DFT results

crystal, space group, method, result
Ti4ZnGaN2, P-6m2, DFT-r2SCAN, average volume of titanium atoms by Bader partitioning 9.9 Å^3; average volume of zinc atoms by Bader partitioning 20.5 Å^3; average volume of gallium atoms by Bader partitioning 20.8 Å^3; average volume of nitrogen atoms by Bader partitioning 11.3 Å^3
Rh3Ca2SrO8, R3m, DFT-r2SCAN, average volume of strontium atoms by Bader partitioning 18.9 Å^3; average volume of calcium atoms by Bader partitioning 12.7 Å^3; average volume of rhodium atoms by Bader partitioning 12.7 Å^3; average volume of oxygen atoms by Bader partitioning 13.2 Å^3